DFT results

1. trigonal Cs2Sb2Al2O7(10-10) surface (space group P-3m1), 9.9 Å thick layer: BLYP (remark: doubtful: it includes the strain energy of another functional's geometry) surface energy 0.90 J/m²
2. Ba2Si3O8 (space group P21/c), (001) surface, 13.9 Å film: HSE surface energy 1.09 J/m²